DD-PBE0 on HSE06 geometries gives a calcium substitutional on aluminum neighboring an yttrium substitutional on aluminum in aluminium nitride (AlN) (charge +1, spin 1, about Cs symmetry, nucleus: Al with 4 N at 1.85 to 1.90 Å, 1.9 Å from the atom with the most spin, mean of 2 alike) (remark: the isotropic part lacks core polarization) an a_iso(²⁷Al) of -14.0 MHz and an axial part b of the aluminum-27 hyperfine interaction (A∥ = A_iso + 2b) of 0.38 MHz.
DFT-HSE06 predicts that Ca on Al's site next to Ga on Al's site in alpha-Al2O3 (space group R-3c) (charge 0, spin 1/2, about C1 symmetry, nucleus: Al with 6 O at 1.85 to 1.97 Å, 1.87 Å from the atom with the most spin) (remark: the isotropic part lacks core polarization) has an a_iso(²⁷Al) of -14.2 MHz and an axial part b of the aluminum-27 hyperfine interaction (A∥ = A_iso + 2b) of 0.82 MHz.